Simulation summary

We ran r2SCAN+SOC on a (001)-oriented SrCa2Ir surface (Cmcm) (18.4 Å thick layer) and found that its electronic density of states near the Fermi level (within about 0.2 eV) is 0.494 states/eV per atom.
We ran LDA on a film with its surfaces parallel to the (110) planes of AuSn (around 15 angstroms thick, outermost gold swapped out for silver) and found that its electronic density of states near the Fermi level (within about 0.2 eV) is 0.452 states/eV per atom.